According to LDA on r²SCAN+rVV10 geometries, a free-standing (101) film of 6 cation layers cut from anatase (I41/amd) TiO2 (2×1 cell, bare, doped with 1 Zn for Ti and 1 O vacancy per 39 Å² cell, dopants in the outermost cation layer) (remark: not checked against measurements) has a solution energy (taking up wurtzite ZnO and giving off rutile TiO2) of 0.728 eV per Zn and a change on doping in the vacuum-level step (face near the dopants minus far face) of -0.15 eV.
According to r²SCAN+rVV10, a free-standing (100) film of 6 cation layers cut from β (C2/m) Ga2O3 (indexed on a 12.2 × 3.0 × 5.8 Å cell, 2×1 cell, bare, doped with 2 Zn for Ga and 1 O vacancy per 35 Å² cell, dopants in the second cation layer) (remark: not checked against measurements) has a solution energy (taking up wurtzite ZnO and giving off β-Ga2O3) of 0.867 eV per Zn and a change on doping in the vacuum-level step (face near the dopants minus far face) of -0.09 eV.